First-principles data

Crystal; Space group; System; Functional; Remark; Result
TiSi2; Fddd; isolated 1.49 nm thick (001) slab, a < b < c, 7 atomic layers thick, T = 300 K, transport along [1-10]; PBEsol on rescaled r2SCAN geometries; not checked against measurements; "Sharvin conductance per unit width 6.98 G₀/nm; ballistic conductance normalised to cross-sectional area 0.364 ×10¹⁵ S/m²; (G_bal/A)/(G_bal/A)_bulk 0.583; conductivity normalised by its bulk value at the same constant τ 0.358"
monoclinic HfO2 (P21/c); -; pinned to the (101) surface mesh of the polar phase at -1% biaxial strain, own lowest-energy film orientation; HSE06 on r2SCAN+rVV10 geometries; "not checked against measurements; the monoclinic phase is strongly distorted"; "shift of the highest occupied level from its position in the polar Pca2_1 film, using anion alignment -0.17 eV; E_CBM − E_CBM(polar Pca21 film), aligned at the anions 0.04 eV"
amorphous InGaZnO4; -; "In atom (bonded to 6 O; 3.66 Å from the defect) at interstitial H (charge -1; as H on metal; nearest metals Zn at 1.6 Å, Zn at 1.7 Å, Ga at 2.5 Å, Ga at 2.8 Å and In at 3.5 Å)"; DFT (r2SCAN); "not checked against measurements; a learned potential made the glass; usually not the lowest form at this charge; includes a lasting rearrangement of the glass; without the cell's charged background, about 0.2 eV higher per unit of positive charge; with the core hole its sign may differ"; "initial-state In 1s core-level shift (CLS) from the mean In binding energy in the defect-free film 0.29 eV; ΔEB(In 1s, initial state) with respect to the same site in the defect-free cell -0.43 eV"
CHCHC(CHC)CHCH(a) → CHCHC(CHC)CHC(a) + H(a) on the Ni(111) facet; -; -; harmonic transition-state theory on RPBE//rev-vdW-DF2; -; "log10 k_fwd (s⁻¹) at 200 °C 7.5; log10 k_fwd (s⁻¹) at 300 °C 8.5; log10 k_fwd (s⁻¹) at 400 °C 9.2; log10 kb (s⁻¹ per site, unit coverages) at 300 °C 8.0"
MgZnO2; Pmc21; Sc on Mg's site, an ordered alloy; DFT (r2SCAN); -; net atomic charge of Sc from Bader analysis, defect charge state +1 2.03 e
Sb on Se's site in free-standing monolayer 2H-WSe2; -; -; r2SCAN+rVV10; not checked against measurements; q = 0 formation energy w.r.t. solid Sb and solid Se 2.37 eV
hydrogen-passivated Si(111) surface with one H per outermost Si atom; -; "C atom (in CHF2; bonded to H and 2 F, and to Si of the surface) of reacted CF2 (turned into CHF2 (with H from the slab, on Si)), 0.87 nm⁻² coverage"; r2SCAN ΔSCF on r2SCAN+rVV10 geometries; "not checked against measurements; other products may be lower"; "ΔEB(C 1s) relative to C bound to 2 F in CF2(g) -5.14 eV; C 1s binding-energy shift excluding final-state relaxation, relative to C coordinated to 2 F in gaseous CF2 -1.42 eV; C 1s BE shift due to final-state effects, referenced to C with 2 bonded F neighbors in CF2 vapor -3.72 eV"
Al3Ni5; Cmmm; Ni_Al-V_Al pair, in the setting with a < b; RPBE; "the same calculation in r2SCAN missed its lab check on diffusion in compounds; a lower path may exist; a lower form of the defect may exist"; "energy barrier for migration in the a direction, Em 1.83 eV; activation energy for diffusion along a (formation + migration), stoichiometric crystal at 300 °C 3.62 eV; activation energy for migration along [010] 1.79 eV; Qb (formation plus migration), stoichiometric composition at 300 °C 3.58 eV"
carbon-doped Hf0.5Zr0.5O2, antipolar orthorhombic phase (Pbca), dopant concentration 3.12% of cation sites; -; unstressed, disorder represented by a single Zr16Hf15CO64 quasirandom cell; r2SCAN+rVV10; -; "Bader charge of C (average) 2.36 e; Bader charge of Hf (average) 2.73 e; Bader charge of Zr (average) 2.69 e; Bader charge of O (average) -1.35 e"
gas-phase reaction Be(OtBu)2 → Be(OtBu) + OtBu; -; -; a collision-limit estimate on PBE0-D3(BJ); not checked against measurements; "common logarithm of an upper bound on the high-pressure-limit rate constant in s⁻¹ at 200 °C -35.7; common logarithm of an upper bound on the high-pressure-limit rate constant in s⁻¹ at 300 °C -26.1; common logarithm of an upper bound on the high-pressure-limit rate constant in s⁻¹ at 400 °C -19.4"
SOCl2 adsorbed on the clean Rh(111) surface; -; not dissociated, surface concentration 1.01E14 cm-2; r2SCAN+rVV10; at best metastable, as a reacted form is lower in r2SCAN+rVV10; "Q_Bader(adsorbate), net -0.35 e; adsorbate-induced work-function shift, Δφ 0.29 eV"
indium gallium oxide (amorphous, 1 In per 1 Ga); -; "In atom (bonded to 5 O; 3.35 Å from the defect) at interstitial H (charge +1; as a hydroxyl; nearest metals In at 2.7 Å, In at 2.7 Å, In at 2.9 Å, Ga at 2.9 Å and In at 3.0 Å)"; DFT (r2SCAN); "such values missed their lab check, which had only other elements; a learned potential made the glass"; "¹¹⁵In nuclear quadrupole coupling constant (C_Q) 234 MHz; EFG asymmetry parameter η 0.74"
gas-phase ion-pair formation e⁻ + SnCl3(OiPr) → SnCl2(OiPr)⁺ + Cl⁻ + e⁻; -; -; r2SCAN-D4//ωB97X-D3(BJ); not checked against measurements; 0 K thermochemical limit for the reaction 8.06 eV
polar orthorhombic (Pca21) ZrO2 with Mg on 3.12% of the cation sites and Nb on 6.25% of the cation sites; -; stress-free, one quasi-random Zr29Nb2MgO64 cell; r2SCAN+rVV10; -; "effective coordination number of oxygen 3.4; mean interatomic distance from O to its bonded neighbors 2.135 Å"
polar orthorhombic (Pca21) HfO2 with Gd on 12.5% of the cation sites and Ta on 12.5% of the cation sites; -; unstressed, disorder represented by a single Hf24Gd4Ta4O64 quasirandom cell; DFT (LDA); -; "εr^S (static, mean) 22.9; static dielectric tensor component ε11 at fixed strain, with 1 along the long axis a 20.3; strain-clamped static dielectric constant εbb 25.5; static dielectric constant along the polar c axis at fixed strain 22.7"
Cu2O(100) surface bearing 5.6 bridging OH groups per nm², representing the native oxide of copper; -; reaction O-H* + Mo(NMe2)4 → O-Mo(NMe2)3* + HNMe2 (Mo(NMe2)4 = tetrakis(dimethylamido)molybdenum), 1.43 nm² of surface per supercell; r2SCAN+rVV10; not checked against measurements; "energy of the adsorbed products relative to the separated reactants -1.79 eV; overall energy change of reaction from isolated reactants to isolated products -1.28 eV; desorption energy of the gaseous by-product 0.52 eV"
amorphous phase of Si4O5N2; -; one He atom; transition-state theory on r2SCAN on r2SCAN+rVV10 geometries; "not checked against measurements; a learned potential made the glass; uncertain by an order of magnitude or more; a real film may be far more permeable"; "decadic logarithm of the gas permeability coefficient in mol/(m s Pa), low-concentration limit, 25 °C, median of 5 model cells -20.5; decadic logarithm of the gas permeability coefficient in mol/(m s Pa), low-concentration limit, 200 °C, median of 5 model cells -17.7; decadic logarithm of the gas permeability coefficient in mol/(m s Pa), low-concentration limit, 400 °C, median of 5 model cells -16.2; decadic logarithm of the gas permeability coefficient in mol/(m s Pa), low-concentration limit, 900 °C, median of 5 model cells -14.7"
cubic SrTiO3; Pm-3m; C on Sr's site, with the pure elements as reservoirs; rev-vdW-DF2 with HSE06 band edges; not checked against measurements; "ΔHf (EF = E_VBM + Eg/2) 5.59 eV; thermodynamically stable charge state at EF = E_VBM + Eg/2 2 e"
molybdenum (110) surface with a half-monolayer (2×1) oxygen overlayer in threefold hollow sites, after adsorption of 7.2 chlorine atoms per square nanometer; -; removal of one surface atom as Mo(g), periodic surface cell, 1.12 nm² in area; rev-vdW-DF2//r2SCAN+rVV10; "not checked against measurements; a rebuilt layer, which a real surface needn't reach; an upper bound"; ΔE_rem (minimum over sites found, any ligands supplied by the surface) 6.97 eV
monoclinic Ga2O3; -; O_{i} defect, most stable geometry for each charge state; hybrid DFT (HSE06); not checked against measurements; "lowest eigenvalue of the elastic dipole tensor in charge state 0 (positive for lattice expansion) 5.0 eV; median of the three elastic dipole tensor eigenvalues for the defect with charge 0 (positive when the crystal tends to expand) 10.1 eV; largest eigenvalue of the defect force-dipole tensor at charge 0 (positive when the defect expands the lattice) 15.9 eV"
rutile TiO2 with 1 Ga for Ti and 1 Sb for Ti in 8 formula units; -; lowest arrangement found, stress-free, space group Imm2, the ideal rutile cell's axes a ≤ b, single domain at 0 K and fixed strain; DFT (LDA); "the same calculation in r2SCAN+rVV10 missed its lab check; undoped rutile TiO2 comes out much too soft"; "smallest principal value of the zero-frequency dielectric tensor 105; middle principal value of the diagonalised static permittivity tensor 111; largest principal static dielectric constant 113"
CH3 adsorbed on α-cristobalite SiO2(101) with a mixed termination of 2.4 trimethylsiloxy and 2.4 OH nm⁻²; -; coverage 0.61 per nm², reacted: CH4 (with H from the surface, unbound); RPBE-D3//r2SCAN+rVV10; "not checked against measurements; one of several forms of this termination; other products may be lower"; E_ads for reactive adsorption from the gas phase (negative if exothermic) -0.43 eV
aqueous conversion of [Hf(C6H5O7)(OH)(H2O)3] (capped trigonal prismatic, singlet, ligand bound by 1 alcohol O and 2 carboxyl O, protonated at carboxyl O) to [Hf(C6H6O7)(OH)2(H2O)2] (pentagonal bipyramidal, singlet, ligand bound by 1 alcohol OH and 2 carboxyl O, protonated at carboxyl O and coordinated alcohol O); -; "balanced by liquid water; ligand, in any protonation state: citrate"; ωB97M-V/SMD//B3LYP-D4 with 12 explicit outer waters and a learned potential's vibrations; "not checked against measurements; unsure by about 10 kJ/mol"; ΔG⦵ at 25 °C 38.0 kJ/mol
breaking of the Ge-Si bond in a cluster model of SiGe, Ge(SiH3)(OH)2-SiH3, on reaction with F⁻ in the aqueous phase; -; no further explicit waters, etchant at 1 mol/L, associative path; ωB97M-V/SMD//B3LYP-D4; "this method missed its lab check; with so few waters the separated reactants lie too high, so the etchant seems too reactive"; "ΔGRC relative to isolated reactants (T = 25 °C) -23.0 kJ/mol; Gibbs free energy of the first transition state (Ge-F bond formation) relative to the separated reactants at 25 °C -12.6 kJ/mol; Gibbs free energy at 25 °C of adduct intermediate Int1 referenced to the infinitely separated reactants -32.2 kJ/mol; free energy of the second transition state (Ge–Si bond breaking) relative to the isolated reactants at 25 °C 41.7 kJ/mol; free energy of intermediate 2, with the bond cleaved and a new group on the centre, relative to the isolated reactants at 25 °C 36.8 kJ/mol; ΔG‡ for H transfer via TS3 measured from the separated reactants at 25 °C 50.3 kJ/mol"